Calculations on Y$_{2}$Sc$_{3}$In$_{2}$N$_{7}$ in R3m, #160 with PET-OMat-S (machine-learned potential) yield an elastic stiffness constant C$_{44}$ of 85.60 GPa, a ν (Hill average) of 0.252, a longitudinal wave velocity of the polycrystalline aggregate of 7.164 km s⁻¹, a S-wave velocity of the polycrystalline material of 4.127 km s⁻¹ and a Debye temperature from elastic constants of 582.5 K.
With PET-OMat-S (machine-learned potential), we obtain for WIr2Cu in I4/mmm an elastic stiffness constant C$_{44}$ of 149.9 GPa, a ν (Hill average) of 0.313, a longitudinal wave velocity of the polycrystalline aggregate of 4.905 km s⁻¹, a S-wave velocity of the polycrystalline material of 2.561 km s⁻¹ and a Debye temperature from elastic constants of 351.8 K.
Calculations on Y$_{2}$VPt$_{3}$ in R$\bar{3}$m, #166 with PET-OMat-S (machine-learned potential) yield an elastic stiffness constant C$_{44}$ of 47.04 GPa, a ν (Hill average) of 0.295, a longitudinal wave velocity of the polycrystalline aggregate of 4.426 km s⁻¹, a S-wave velocity of the polycrystalline material of 2.386 km s⁻¹ and a Debye temperature from elastic constants of 299.1 K.
Calculations on Cu$_{3}$Ge in Pm$\bar{3}$m, #221 with PBEsol yield an elastic stiffness constant C$_{44}$ of 61.21 GPa, a ν (Hill average) of 0.350, a longitudinal wave velocity of the polycrystalline aggregate of 4.954 km s⁻¹, a S-wave velocity of the polycrystalline material of 2.382 km s⁻¹ and a Debye temperature from elastic constants of 346.5 K.
Calculations on ordered Cd$_{0.25}$Hg$_{0.75}$S$_{0.5}$Te$_{0.5}$ in R3m, #160 with Stillinger-Weber (force field) yield an elastic stiffness constant C$_{44}$ of 17.66 GPa, a ν (Hill average) of 0.341, a longitudinal wave velocity of the polycrystalline aggregate of 3.204 km s⁻¹, a S-wave velocity of the polycrystalline material of 1.574 km s⁻¹ and a Debye temperature from elastic constants of 171.1 K.
Calculations on NbV$_{3}$CN$_{3}$ in P3m1, #156 with PBEsol yield an elastic stiffness constant C$_{44}$ of 209.4 GPa, a ν (Hill average) of 0.233, a longitudinal wave velocity of the polycrystalline aggregate of 9.514 km s⁻¹, a S-wave velocity of the polycrystalline material of 5.612 km s⁻¹ and a Debye temperature from elastic constants of 886.5 K.
Calculations on Mg2SiGeAs4 in I-4 with MACE-MPA-0 (machine-learned potential) yield an elastic stiffness constant C$_{44}$ of 33.91 GPa, a ν (Hill average) of 0.338, a longitudinal wave velocity of the polycrystalline aggregate of 4.900 km s⁻¹, a S-wave velocity of the polycrystalline material of 2.426 km s⁻¹ and a Debye temperature from elastic constants of 278.1 K.
Calculations on HfScB$_{4}$ in P6/mmm, #191 ((1+1) SL) with PET-OMAD-S (machine-learned potential) yield an elastic stiffness constant C$_{44}$ of 193.0 GPa, a ν (Hill average) of 0.129, a longitudinal wave velocity of the polycrystalline aggregate of 7.831 km s⁻¹, a S-wave velocity of the polycrystalline material of 5.110 km s⁻¹ and a Debye temperature from elastic constants of 779.6 K.
Calculations on ZrPdGe in P$\bar{6}$m2, #187 with PET-OMat-S (machine-learned potential) yield an elastic stiffness constant C$_{44}$ of 62.32 GPa, a ν (Hill average) of 0.298, a longitudinal wave velocity of the polycrystalline aggregate of 5.156 km s⁻¹, a S-wave velocity of the polycrystalline material of 2.764 km s⁻¹ and a Debye temperature from elastic constants of 354.2 K.
With PBEsol, we obtain for Rb$_{5}$AgO$_{2}$Te in P4/mmm, #123 an elastic stiffness constant C$_{44}$ of 6.41 GPa, a ν (Hill average) of 0.308, a longitudinal wave velocity of the polycrystalline aggregate of 2.982 km s⁻¹, a S-wave velocity of the polycrystalline material of 1.571 km s⁻¹ and a Debye temperature from elastic constants of 162.8 K.
Calculations on Pt$_{2}$AuZn$_{3}$ in P4/mmm, #123 with MACE-MPA-0 (machine-learned potential) yield an elastic stiffness constant C$_{44}$ of 52.73 GPa, a ν (Hill average) of 0.359, a longitudinal wave velocity of the polycrystalline aggregate of 3.800 km s⁻¹, a S-wave velocity of the polycrystalline material of 1.781 km s⁻¹ and a Debye temperature from elastic constants of 241.6 K.
With PET-OMat-S (machine-learned potential), we obtain for Nb$_{2}$Co$_{2}$GaSb in I$\bar{4}$2d, #122 an elastic stiffness constant C$_{44}$ of 68.10 GPa, a ν (Hill average) of 0.293, a longitudinal wave velocity of the polycrystalline aggregate of 5.713 km s⁻¹, a S-wave velocity of the polycrystalline material of 3.090 km s⁻¹ and a Debye temperature from elastic constants of 401.3 K.
Calculations on HfZr$_{2}$SnC$_{4}$ in P3m1, #156 with PET-OMAD-S (machine-learned potential) yield an elastic stiffness constant C$_{44}$ of 37.32 GPa, a ν (Hill average) of 0.380, a longitudinal wave velocity of the polycrystalline aggregate of 5.424 km s⁻¹, a S-wave velocity of the polycrystalline material of 2.388 km s⁻¹ and a Debye temperature from elastic constants of 318.7 K.
Calculations on HfPtZn$_{2}$ in F$\bar{4}$3m, #216 with LDA yield an elastic stiffness constant C$_{44}$ of 61.74 GPa and a ν (Hill average) of 0.435.
With PBEsol, we obtain for ordered InP$_{0.25}$As$_{0.5}$Sb$_{0.25}$ in R3m, #160 an elastic stiffness constant C$_{44}$ of 22.17 GPa, a ν (Hill average) of 0.303, a Vickers hardness H$_{V}$ from an empirical formula of 3.657 GPa, a longitudinal wave velocity of the polycrystalline aggregate of 3.966 km s⁻¹, a S-wave velocity of the polycrystalline material of 2.109 km s⁻¹ and a Debye temperature from elastic constants of 228.3 K.
With PET-MAD-S 1.6 (machine-learned potential), we obtain for ZrVN$_{2}$ in P$\bar{6}$, #174 an elastic stiffness constant C$_{44}$ of 125.4 GPa, a ν (Hill average) of 0.255, a longitudinal wave velocity of the polycrystalline aggregate of 8.219 km s⁻¹, a S-wave velocity of the polycrystalline material of 4.712 km s⁻¹ and a Debye temperature from elastic constants of 697.1 K.
With MACE-MPA-0 (machine-learned potential), we obtain for ordered Hf$_{0.25}$Zr$_{0.75}$WN in I4mm, #107 an elastic stiffness constant C$_{44}$ of 107.4 GPa, a ν (Hill average) of 0.314, a longitudinal wave velocity of the polycrystalline aggregate of 6.099 km s⁻¹, a S-wave velocity of the polycrystalline material of 3.175 km s⁻¹ and a Debye temperature from elastic constants of 443.9 K.
Calculations on Ru$_{2}$CoAl$_{3}$ in P4/mmm, #123 with PET-OMat-S (machine-learned potential) yield an elastic stiffness constant C$_{44}$ of 120.5 GPa, a ν (Hill average) of 0.272, a longitudinal wave velocity of the polycrystalline aggregate of 6.598 km s⁻¹, a S-wave velocity of the polycrystalline material of 3.692 km s⁻¹ and a Debye temperature from elastic constants of 520.6 K.
Calculations on InGa$_{2}$B$_{2}$Bi$_{5}$ in R3m, #160 with PET-MAD-S 1.6 (machine-learned potential) yield an elastic stiffness constant C$_{44}$ of 26.13 GPa, a ν (Hill average) of 0.268, a longitudinal wave velocity of the polycrystalline aggregate of 3.218 km s⁻¹, a S-wave velocity of the polycrystalline material of 1.812 km s⁻¹ and a Debye temperature from elastic constants of 196.4 K.
Calculations on SrSiP2 in I-42d with PET-OMat-S (machine-learned potential) yield an elastic stiffness constant C$_{44}$ of 24.14 GPa, a frequency of the highest optical mode at Γ in the computed cell of 470.5 cm-1, a ν (Hill average) of 0.298, a longitudinal wave velocity of the polycrystalline aggregate of 5.149 km s⁻¹, a S-wave velocity of the polycrystalline material of 2.761 km s⁻¹ and a Debye temperature from elastic constants of 321.9 K.
With SevenNet-0+D3(BJ) (machine-learned potential), we obtain for ZnIn$_{2}$ZrN$_{4}$ in I$\bar{4}$, #82 an elastic stiffness constant C$_{44}$ of 67.49 GPa, a ν (Hill average) of 0.337, a longitudinal wave velocity of the polycrystalline aggregate of 5.597 km s⁻¹, a S-wave velocity of the polycrystalline material of 2.778 km s⁻¹ and a Debye temperature from elastic constants of 377.8 K.
Calculations on HfRu2P2 in I4/mmm with MACE-MPA-0 (machine-learned potential) yield an elastic stiffness constant C$_{44}$ of 15.90 GPa, a ν (Hill average) of 0.402, a longitudinal wave velocity of the polycrystalline aggregate of 5.303 km s⁻¹, a S-wave velocity of the polycrystalline material of 2.143 km s⁻¹ and a Debye temperature from elastic constants of 295.1 K.
With PET-OMat-S (machine-learned potential), we obtain for Mg$_{2}$Hg$_{2}$Zn$_{3}$Te$_{7}$ in R3m, #160 an elastic stiffness constant C$_{44}$ of 13.62 GPa, a ν (Hill average) of 0.318, a longitudinal wave velocity of the polycrystalline aggregate of 3.208 km s⁻¹, a S-wave velocity of the polycrystalline material of 1.659 km s⁻¹ and a Debye temperature from elastic constants of 172.3 K.
With PET-OMat-S (machine-learned potential), we obtain for Ag$_{2}$HgSiS$_{4}$ in I$\bar{4}$2m, #121 an elastic stiffness constant C$_{44}$ of 23.10 GPa, a ν (Hill average) of 0.346, a longitudinal wave velocity of the polycrystalline aggregate of 3.938 km s⁻¹, a S-wave velocity of the polycrystalline material of 1.909 km s⁻¹ and a Debye temperature from elastic constants of 224.6 K.